DFT (r2SCAN) run on corundum (Al2O3), Cl substitutional on O adjacent to a Ge substitutional on Al (ClO–GeAl), in the q = -2 charge state (remark: such values missed their lab check) finished: O 1s ΔBE (initial state, defective minus perfect crystal, 2-atom average at 3.6 Å from the defect center) = -0.70 eV, initial-state O 1s core-level shift ΔEB with respect to the perfect crystal for the atom at 3.8 Å from the defect centre = -0.44 eV, initial-state O 1s core-level shift ΔEB with respect to the perfect crystal for the atom at 4.1 Å from the defect centre = -0.48 eV, initial-state O 1s core-level shift ΔEB with respect to the perfect crystal for the atom at 5.0 Å from the defect centre = -1.12 eV, O 1s ΔBE (initial state, defective minus perfect crystal, 2-atom average at 5.6 Å from the defect center) = -1.06 eV
r2SCAN+rVV10//rev-vdW-DF2 run on reaction MoCp2Cl2* → Mo(cyclo[CCHCHCHCH])CpCl2* + H* on Mo(110) precovered with 14.3 Zn per nm², slab cell with a surface area of 1.75 nm² (remark: the same calculation in rev-vdW-DF2 missed its lab check on clean surfaces' barriers; the barrier may be too high, as the path starts above the reactants' lowest state; it binds differently on the clean surface) finished: TS energy shift, covered minus clean surface, gas-referenced = 2.45 eV
r2SCAN+rVV10 run on OH-functionalized Si(100)-(2×1) with one OH/H pair on each dimer, identically oriented throughout the row, reaction O-H* + Ta(NMe2)5 → O-Ta(NMe2)4* + HNMe2 (first ligand exchange), A_cell = 1.18 nm² (remark: not checked against measurements) finished: energy of adsorption of the unreacted species (exothermic taken as negative) = -0.99 eV, overall reaction energy ΔE (isolated reactants → isolated products) = -1.35 eV, overall reaction energy at the most favourable site found (isolated reactants → isolated products) = -1.67 eV, reaction energy ΔEr before product desorption, referenced to the separated reactants = -2.39 eV, energy of desorption of the volatile reaction product = 1.04 eV
HSE06 ΔSCF run on amorphous SiO2 with an amorphous Al2O3 overlayer, O atom (bonded to 3 Al at 1.80 to 2.09 Å; 3.9 Å from the defect's centre; 2.7 Å into the amorphous Al2O3 from the interface) at interstitial H (charge +1; 0.1 Å into the amorphous Al2O3 from the interface) in a stack (remark: atoms' shifts narrowly missed their lab check; one small model of the interface; includes a wider rearrangement of the stack) finished: change in the same atom's O 1s binding energy on introducing the defect = 1.36 eV
hybrid DFT (HSE06) run on O at an interstitial site in amorphous In-Ga-Zn oxide (In:Ga:Zn = 1:3:2 at. ratio), EF at the CBM, referenced to ½O2 (remark: a learned potential made the glass; not checked against measurements, and a related check on crystals missed) finished: standard deviation of the defect formation energy across sites (q = -2) = 0.40 eV
PBE0-D3(BJ)/SMD//B3LYP-D4 run on aqueous oxidation of the Si-Si bond of SiF3-SiF3 (a cluster model of silicon) by peracetic acid, stepwise oxidative pathway, 1 M etchant, 3 added explicit waters (remark: this method missed its lab check; no saddle was found, so a constrained structure stands in for it) finished: Gibbs free energy of TS4 (Si–O cleavage and H transfer) relative to the separated reactants at 25 °C = 4.7 kJ/mol
hybrid DFT (HSE06) run on As_Ga near the Al2O3/cation-terminated In0.5Ga0.5As(001) interface, depth 6.5 Å into In0.5Ga0.5As from interface 1 (top cation-terminated In0.5Ga0.5As(001)/Al2O3 interface), bonded to 4 As (remark: one site in one model; this method missed its lab check) finished: vertical charge transition level above the In0.5Ga0.5As VBM (charge +1 → 0) = 0.59 eV, lattice relaxation energy following the vertical +1 → 0 transition = 0.20 eV, vertical charge transition level above the In0.5Ga0.5As VBM (charge 0 → +1) = 0.17 eV, lattice relaxation energy following the vertical 0 → +1 transition = 0.23 eV, offset ΔQ of the potential energy minima in the configuration coordinate diagram, +1/0 = 4.5 amu^½ Å
LAK on r2SCAN geometries run on amorphous Ga2O3, O atom (bonded to 3 Ga; 2.52 Å from the defect) at an O vacancy holding one H (charge -1; as H on metal; the missing O was bonded to 3 Ga; nearest metals Ga at 1.7 Å, Ga at 1.7 Å, Ga at 2.0 Å, Ga at 3.3 Å and Ga at 3.3 Å) (remark: such values missed their lab check; a learned potential made the glass; metals trap two of the electrons) finished: electric quadrupole coupling constant C_Q of the O-17 nucleus = 4.48 MHz
optB86b-vdW on r2SCAN geometries run on Mo2C [Pbcn], interstitial Sb (Sb_i) (remark: not checked against measurements) finished: heat of solution of Sb from bulk antimony = 7.24 eV
r2SCAN ΔSCF on r2SCAN+rVV10 geometries run on hydroxylated monoclinic ZrO2(-111) surface (4.5 bridging OH/nm²), C atom (bonded to 2 H, C and Ga; C-C 1.53 Å, C-Ga 1.98 Å; one of 2 alike) of intact adsorbed GaEt3, at a coverage of 0.75/nm² (remark: its lab check passed, but had no case like this; a bond of the surface opens) finished: C 1s core ionization energy (relative to the vacuum level of the surface with no adsorbate, calibrated using one experimental peak) = 288.01 eV
HISS run on interstitial O in amorphous In-Ga-Zn oxide (In:Ga:Zn = 10:1:1), at a site where it rests at charge 0 as a peroxide ion, with O bonded to In at 2.17 Å, In at 2.21 Å, and O bonded to In at 2.16 Å, In at 2.24 Å (remark: a learned potential made the glass; not checked against measurements, and a related check on crystals missed; one site in one model; includes a lasting rearrangement of the glass) finished: (2-/0) charge transition level below the CBM = 0.68 eV, (2-/0) charge transition level above the VBM = 2.26 eV
PBE0-D3(BJ) on r2SCAN+rVV10 geometries run on a-LaAlO3, reaction Al-O + NH3 → Al-NH2 + H-O of one molecule with one Al-O bond, scission of one typical 1.79 Å bond, first shell of attacked Al: 4 O, of departing O: 2 Al + 1 La, O-centered angles involving this bond 93° and 126° (remark: not checked against measurements; a learned potential made the glass; other bonds change too; the search is unsure in glasses with a metal; includes a lasting rearrangement of the glass) finished: reactant complex energy with respect to the isolated molecule and the empty glass = 1.10 eV
r2SCAN+rVV10//rev-vdW-DF2 run on Co(cyclo[C(CHCH3)CHCHCHCH]) adsorbed on Co/Si-terminated CoSi2(110) (remark: the same calculation in rev-vdW-DF2 missed its lab check; the surface itself rearranges) finished: formation energy E_f with respect to solid cobalt and gaseous CH4 and H2 = 6.26 eV
RPBE on r2SCAN geometries run on amorphous Ta36Si14N50 with one added Sn atom, optimized from starting points in the largest free-volume pockets, avg. over sites (remark: the same calculation in r2SCAN missed its lab check; a learned potential made the glass; other atoms move most in some hops; the glass settled further at some sites; an estimate, as the glass settled further at some sites; single hops understate the barrier to diffusion) finished: solution energy at the saddle point of the lowest-barrier hop, relative to bulk Sn = 4.19 eV
RPBE//rev-vdW-DF2 run on CH2CH2NCH2(a) → CH2CHNCH2(a) + H(a) on the Al-terminated (10-11) face of Ni2Al3 (remark: not checked against measurements) finished: reaction energy with each species adsorbed separately = -0.40 eV
G₀W₀@r2SCAN + r2SCAN relaxation energies run on InAl3P4 [P-43m], Ni substitutional on Al (NiAl), alloy with an ordered atomic arrangement (remark: less sure for a partly filled d or f shell; a charge may not be stable; the host's gap may be too narrow; a doubtful quasiparticle; not converged with the cell's size; not checked against measurements) finished: (+/2+) charge transition level above the VBM = 0.20 eV
CCSD(T)//ωB97X-D3(BJ) run on gas-phase dissociative electron attachment e⁻ + Ru(NMe2)2 → Ru(NMe2)⁻ + NMe2 (remark: not checked against measurements) finished: Eth (thermochemical, 0 K) = 2.29 eV
ωB97M-V/C-PCM//B3LYP-D4 run on oxidative attack of HO2⁻ on the Si–Si bond of the SiF3–SiH3 cluster model of Si in water, stepwise oxidative pathway, 1 M etchant, 3 added explicit waters (remark: this method missed its lab check) finished: Gibbs energy of the fourth transition state relative to the separated reactants (Si-O forms, Si-Si breaks, O-O breaks and H transfer, 25 °C) = -19.1 kJ/mol
rev-vdW-DF2//r2SCAN+rVV10 run on bare β-Si3N4(10-10), etch step *NH + HCl(g) → Cl (on 1 Si) + *NH-H (HCl splitting its H-Cl bond; once the site has reacted with 1 HCl), 1.32 nm² cell (remark: not checked against measurements; other bonds change too) finished: E_rxn (product minus isolated reactants) = -3.90 eV
HSE06 on r2SCAN geometries run on InGaZnO4 quenched into the amorphous state at 3 K ps⁻¹, O atom (bonded to 2 In and 1 Ga; 3.13 Å from the defect) at interstitial H (charge +1; as a hydroxyl; nearest metals In at 2.6 Å, In at 2.6 Å, In at 2.6 Å, Zn at 2.7 Å and Zn at 3.0 Å) (remark: such values missed their lab check; a learned potential made the glass) finished: electric quadrupole coupling constant C_Q of the O-17 nucleus = 5.17 MHz
DD-r2SCAN run on HfSiO4 [I4_1/amd], Cu substitutional on Hf (CuHf), spin state with total moment 1 μB for defect charge -2 and 0 μB for defect charge -3 (remark: such values missed their lab check) finished: structural relaxation energy of the q = -2 state from the atomic positions of the q = -3 state = 1.07 eV, Huang–Rhys factor in charge state -2, starting from the geometry of charge state -3 = 25, effective phonon energy at charge -2, -2/-3 configuration coordinate = 36 meV, structural relaxation energy of the q = -3 state from the atomic positions of the q = -2 state = 1.06 eV, Huang–Rhys factor in charge state -3, starting from the geometry of charge state -2 = 25, effective phonon energy at charge -3, -2/-3 configuration coordinate = 34 meV
rev-vdW-DF2 run on low-cristobalite SiO2(101) (single-silanol coverage: 4.9 nm⁻²), band of the O-H stretch of hydrogen-bonded OH bonded to La and Si (the lower in wavenumber of 2 such; one mode per cell) at the reacting site before the step La-O-H* + Hf(NMe2)4 → La-O-Hf(NMe2)3* + HNMe2 (earlier: LaCp3 binds at O-H and loses Cp as CpH, then H2O replaces the grafted group's Cp with OH, releasing CpH (twice)), 1.6 nm² per periodic cell (remark: not checked against measurements; other bonds also changed, which the equation doesn't show) finished: infrared intensity I⊥ (per cell, field perpendicular to the surface plane) = 330 km/mol
B2GP-PLYP-D3(BJ)//ωB97X-D3(BJ) run on gas-phase dissociative ionization e⁻ + YEt2(NH2) → YEt2⁺ + NH2 + 2 e⁻ (remark: not checked against measurements) finished: Eth (thermochemical, 0 K) = 9.40 eV
ωB97M-V/C-PCM//B3LYP-D4 run on Si-O cleavage in Si(CH2NH2)(OH)2-OSiH3, a model cluster for a low-k film or a monolayer of silane, by HF(aq) accompanied by H3O⁺, 3 more waters included explicitly, 1 mol dm⁻³ etchant with its components already associated, proceeds associatively (remark: this method missed its lab check; in ωB97M-V/SMD it lies below a neighboring minimum, so is no barrier from that side) finished: TS2 free energy referenced to the free reactants (H-transfer step, T = 25 °C) = -46.6 kJ/mol
harmonic transition-state theory on rev-vdW-DF2 run on SiH2Cl2(ads) → SiH2Cl(ads) + Cl(ads) over O-precovered (12.3 per nm²) Ru/Si-terminated RuSi(110) of the CsCl type, slab cell with a surface area of 0.97 nm² (remark: this method missed its lab check on clean surfaces' barriers; the surface itself rearranges; it may split as it lands; the layer has a lower arrangement that the search missed; the layer rearranges into a higher form than its reference, and a lower one may exist; the search may have missed a lower arrangement of the layer; may include a further rebuilding of the surface; only an estimate, as no saddle converged) finished: decadic logarithm of the forward rate coefficient in s⁻¹ at 200 °C = -9.4, decadic logarithm of the forward rate coefficient in s⁻¹ at 300 °C = -5.7, decadic logarithm of the forward rate coefficient in s⁻¹ at 400 °C = -3.0
ωB97M-V/SMD//B3LYP-D4 run on aqueous cleavage of the Si-Si bond of SiF-Si at a corner of a ten-atom cage cut from silicon and capped with H, as on a (111) face (a cluster model of silicon) by HF with H3O⁺, 3 more waters included explicitly, 1 mol dm⁻³ etchant with its components already associated, proceeds associatively (remark: this method missed its lab check; the change with temperature is unreliable) finished: overall free-energy barrier ΔG‡ (80 °C, largest climb from the reactants or any earlier minimum) = 131.0 kJ/mol, base-10 logarithm of the per-bond Eyring rate in s⁻¹ at 80 °C and a pre-associated etchant concentration of 1 mol L⁻¹ = -6.5
r2SCAN+rVV10 run on bare W(110) facet, reaction NH3 → NH2* + H* (dissociative adsorption), in-plane supercell area 1.13 nm² (remark: this method missed its lab check on barriers) finished: ΔE‡ (from the adsorbed state) = 0.86 eV, transition-state energy relative to the separated reactants = -0.48 eV, reverse activation energy = 1.82 eV
LAK on r2SCAN geometries run on a-InGaZnO (In:Ga:Zn = 2:1:1), Zn atom (bonded to 4 O; 2.53 Å from the defect) at interstitial H (charge +1; as a hydroxyl; nearest metals Zn at 2.5 Å, In at 2.6 Å, Zn at 2.7 Å, Ga at 2.9 Å and Zn at 2.9 Å) (remark: such values missed their lab check; a learned potential made the glass; includes a lasting rearrangement of the glass) finished: QCC C_Q for Zn-67 = 22.6 MHz
HSE06 on r2SCAN geometries run on amorphous In-Ga oxide (In:Ga = 3:1), O atom (bonded to 3 In and 1 Ga; 3.40 Å from the defect) at an O vacancy (charge 0; the missing O was bonded to 2 In and 1 Ga; nearest metals In at 1.9 Å, In at 2.1 Å, Ga at 2.1 Å, In at 3.4 Å and In at 3.5 Å) (remark: such values missed their lab check; a learned potential made the glass; it may ionize in a larger cell) finished: electric quadrupole coupling constant C_Q of the O-17 nucleus = 2.90 MHz
hybrid DFT (HSE06) run on As vacancy with 2 added F near the interface of Al2O3 on As-terminated GaAs(001), depth 0.7 Å in the GaAs, upper As-terminated (001) face against Al2O3, interface 1 (remark: one site in one model; shallow levels aren't counted; includes a wider rearrangement of the stack; the defect moves or rebonds away from this site) finished: most stable defect charge state with the Fermi energy at the valence-band maximum of GaAs = 1 e, q (EF at GaAs CBM) = -1 e
ωB97M-V/SMD//B3LYP-D4 run on the aqueous cleavage of the Si-N bond of Si(NHSiH3)2(NH2)-NHSiH3 (a cluster model of silicon nitride) by H2PO4⁻, 3 further explicit waters, etchant at 1 mol/L, associative path (remark: this method missed its lab check) finished: relative electronic energy of the pre-reactive complex (separated reactants set to zero) = -41.0 kJ/mol, electronic energy of the first transition state (Si-O bond formation) relative to the separated reactants = -40.6 kJ/mol, electronic energy of intermediate 1 (adduct) referenced to the infinitely separated reactants = -84.2 kJ/mol, electronic energy of the hydrogen-transfer transition state (TS2) referenced to the infinitely separated reactants = -59.1 kJ/mol, electronic energy of the second intermediate (adduct) relative to the isolated reactants = -69.5 kJ/mol, relative electronic energy of TS3 (Si-N scission, separated reactants set to zero) = -53.6 kJ/mol
harmonic transition-state theory on r2SCAN+rVV10//rev-vdW-DF2 run on decomposition of SiH3Cl* into SiH3* and Cl* over Si-terminated C54 TiSi2(111) with N(CH3)2 preadsorbed at 3.7 × 10¹⁴ cm⁻², slab cell with a surface area of 1.36 nm² (remark: the same calculation in rev-vdW-DF2 missed its lab check on clean surfaces' barriers; an adsorbed state may be short-lived; it may split as it lands; the layer rearranges into a higher form than its reference, and a lower one may exist) finished: decadic logarithm of the forward rate coefficient in s⁻¹ at 200 °C = 2.8, decadic logarithm of the forward rate coefficient in s⁻¹ at 300 °C = 4.1, decadic logarithm of the forward rate coefficient in s⁻¹ at 400 °C = 5.1